Calculated properties

compound; space group; system; functional; remark; density of states within about 0.4 eV of the Fermi energy [states/eV per atom]
Ba7In3O2; P2/m; Y atom occupying a Ba lattice site (site 3 of 4), 1 out of 14; r2SCAN+D3(BJ)-ATM; -; 0.454
MoPt3; Pmmm; Ni atom occupying a Pt lattice site (next to 4 Mo and 8 Pt), 4.17% Ni doping; HSE06; doubtful: the cell isn't fully relaxed; 0.554
Sr2PtPd3Si4; C222; -; GAM; -; 0.475
Ba2GaAl4Si3; P-4m2; neutral Ga-on-Si antisite (4-fold site), 40-atom cell; LDA; doubtful; 0.336
Ca6AuZn5; C2/m; In atom occupying a Zn lattice site (next to 8 Ca), 1 out of 15; WC; -; 0.633
4Hb-tantalum disulfide; -; Na atom occupying a Ta lattice site (site 2 of 2), 1 out of 12; rVV10; -; 0.508
Ta5Ru6Cu; Immm; neutral Ta vacancy (site 1 of 3), 24 atoms/cell; HSE06; -; 0.225
PtGaAl4; I4_1/amd; -; LDA; -; 0.236
La5Ag2Zn; I4/mcm; neutral La vacancy (14-fold site), 32 atoms/cell; r²SCAN; -; 1.111
Zr2Ta3Ge4; P21/c; -; r2SCAN+SOC; -; 0.344
TaRh4Al5; P4/mmm; Ge substituting for Al (site 1 of 3), 1 in 20; PBEsol; -; 0.372
Nb5SnGe2; Fmmm; -; r2SCAN+SOC; -; 0.419